GaPtMg in F-43m, no. 216 was studied in the learned potential PET-MAD, at its own relaxed structure and not DFT's, where its V0 (MLIP-relaxed structure) equals 18.66 Å3/atom, its MLIP formation energy (MLIP-relaxed structures) equals -0.689 eV atom⁻¹ and its energy relative to competing phases from a machine-learning potential at its own optimized geometries equals 100 meV/atom.
Within the learned potential PET-MAD, at its own relaxed structure and not DFT's, Ga2TcLi in I4/mmm, no. 139 is found to have a V0 (MLIP-relaxed structure) of 13.59 Å3/atom, a MLIP formation energy (MLIP-relaxed structures) of -0.186 eV atom⁻¹ and an energy relative to competing phases from a machine-learning potential at its own optimized geometries of 121 meV/atom.
SnAcGe in Cmcm, no. 63 was studied in the learned potential PET-MAD, at its own relaxed structure and not DFT's, where its V0 (MLIP-relaxed structure) equals 30.06 Å3/atom, its MLIP formation energy (MLIP-relaxed structures) equals -0.610 eV atom⁻¹ and its energy relative to competing phases from a machine-learning potential at its own optimized geometries equals 22 meV/atom.
Within the learned potential PET-MAD, at its own relaxed structure and not DFT's, LiMoAlSi in P4/nmm is found to have a V0 (MLIP-relaxed structure) of 14.70 Å3/atom, a MLIP formation energy (MLIP-relaxed structures) of -0.222 eV atom⁻¹ and an energy relative to competing phases from a machine-learning potential at its own optimized geometries of 145 meV/atom.